We ran HSE06 ΔSCF on r²SCAN+rVV10 geometries on an O atom (bonded to H and C, and to Al of the surface; donating 2 H bonds to O) of intact adsorbed acetylacetone (enol) on clean α-Al2O3(1-102) (adsorbate coverage of 0.82 per nm²) (remark: at best metastable, as a reacted form is lower) and found that its O 1s binding energy (referenced to the vacuum level of the adsorbate-free surface, calibrated to one measured line) is 539.98 eV and its O 1s core-level shift with respect to the substrate line is 4.07 eV.

When an O atom (in ClOP; bonded to P; accepting 2 H bonds from O) of the adsorbed product of the step O-H* + O-POCl2* → (O)2POCl* + HCl (earlier: POCl3 binds at O-H and loses Cl as HCl) on a-SiO2 with OH coverage of 4.1 nm⁻² (adsorbate coverage of 0.69 per nm²) is calculated with PBEsol ΔSCF on r²SCAN+rVV10 geometries (remark: its lab check passed, but had no case like this; one small patch, and a learned potential made the glass; the surface is metastable, as it has a lower form; the product may have lower forms), the O 1s binding energy (referenced to the vacuum level of the adsorbate-free surface, calibrated to one measured line) is 537.77 eV and the O 1s core-level shift with respect to the substrate line is -0.39 eV.

We ran PBEsol ΔSCF on r²SCAN+rVV10 geometries on a surface O atom (bonded to H and 2 Hf, and to Zr of the adsorbate; level with the adsorbate-free surface's top heavy atom) beside the adsorbed product of the step O-H* + ZrCp(NMe2)3 → O-Zr(C5H5)(NMe2)2* + HNMe2 on hydroxylated monoclinic HfO2(001), with 7.6 bridging OH per nm² (coverage 0.95 per nm²) (remark: its lab check passed, but had no case like this; the product may have lower forms) and found that its O 1s binding energy (referenced to the vacuum level of the adsorbate-free surface, calibrated to one measured line) is 537.22 eV and its O 1s core-level shift with respect to the substrate line is 1.82 eV.